DFT results

formula; case; theory; remark; shift of the top interface's electron barrier from the stoichiometric interface's [eV]
a shorted capacitor of wurtzite Al0.67Sc0.33N (0001) between Ti-ended TiN(111) electrodes; 8 cation planes thick, ordered alloy with zigzag chains of the rarer cation, rock-salt TiN strained to fit the film, single domain, with 1/3 O added for each outermost cation at its top interface, polarized away from the top interface; TASK on r²SCAN+rVV10 geometries; "not checked against measurements; the electrode is strained by up to 5.6%; an interface reacted; sensitive to spin; carriers spilled into the film in r2SCAN+rVV10, so barriers and fields reflect a pinned band edge, not the interface"; -1.08
a shorted capacitor of polar (Pca21) Hf0.5Zr0.5O2 (001) between Mo(110) electrodes; 8 cation planes thick, ordered alloy, bcc Mo strained to fit the film, abrupt single-domain model, polarization counted from cubic fluorite, with Sr in place of all the outermost cations and 1 O removed for each outermost cation at its top interface, polarized away from the top interface; RPBE on r²SCAN+rVV10 geometries; not checked against measurements; 0.66
short-circuited Pt(111)/Hf₀.₅Zr₀.₅O₂(111)/Pt(111) capacitor with the film in the ferroelectric Pca2_1 phase; 6 cation planes thick, ordered alloy, fcc Pt strained to fit the film, abrupt single-domain model, polarization counted from cubic fluorite, with 1/2 O added and 1/2 H added for each outermost cation at its top interface, polarized toward the top interface; TASK on r²SCAN+rVV10 geometries; "not checked against measurements; an electrode reconstructed; an electrode reconstructed in the reference capacitor"; 0.40
orthorhombic (Pca2_1) Hf₀.₅Zr₀.₅O₂(001) ferroelectric capacitor with Ti-terminated TiN(111) electrodes at zero bias; 8-cation-plane film, ordered alloy, TiN (rock salt) strained in-plane to the film, abrupt interfaces, single domain, P referenced to cubic fluorite, top interface short of 1/6 O per outermost cation, P pointing toward the top interface; LDA on r²SCAN+rVV10 geometries; "not checked against measurements; a band edge is near the Fermi level in r2SCAN+rVV10, so carriers may spill into the film; electrons in the film probably pin an interface's barrier; the reference film became distorted at an interface"; -0.02